First-principles data

| compound | case | theory | remark | result |
|---|---|---|---|---|
| single gas-phase pair of neutral Tc and Rh atoms | classical trajectories on the repulsive branch of the lowest potential curve found, at the stated c.m. energy | scalar-relativistic ωB97M-V | not checked against measurements | momentum-transfer cross section (at 100 eV) 4.45 Å²; momentum-transfer cross section (at 300 eV) 3.00 Å²; momentum-transfer cross section (at 1000 eV) 1.79 Å²; momentum-transfer cross section (at 3000 eV) 0.968 Å² |
| reaction RuO(tmm)* → Ru(tmm)* + O* on Ru(0001) | tmm: trimethylenemethane | harmonic transition-state theory on rev-vdW-DF2 | this method missed its lab check on barriers; the saddle has no imaginary mode on a rigid slab | log10 of the forward rate constant in s⁻¹ (200 °C) 7.3; log10 of the forward rate constant in s⁻¹ (300 °C) 8.2; log10 of the forward rate constant in s⁻¹ (400 °C) 8.9; log10 of the backward rate constant in s⁻¹ (300 °C, per site at unit coverages) 6.8 |
| clean Cu(111) single-crystal surface | ordered monolayer of the alkyne C8H6 (R-C≡CH → RCC* + ½ H2, R = phenyl), molecular coverage 5.21 nm⁻², 2 per periodic cell | rev-vdW-DF2 | this kind of calculation missed its lab check; such changes were mostly too negative | change in work function on coating -1.84 eV |
| amorphous In-Zn oxide (In:Zn = 2:1) | In atom (bonded to 6 O at 2.07 to 2.27 Å), defect-free, quenched sample 2 | r²SCAN | such values missed their lab check, which had only other elements; a learned potential made the glass | quadrupole coupling C_Q of ¹¹⁵In -171 MHz; field-gradient asymmetry η 0.72 |